DFT results

Crystal	Space group	System	Functional	Remark	Result
BaPbZr2O6	#25	-	SevenNet-l3i5 (machine-learned potential)	-	bulk modulus B 125 GPa
Ba2HfZrO6	#123	at 4.5 GPa	DFT-LDA	doubtful	harmonic mean of the directional hole effective masses 1.149 m0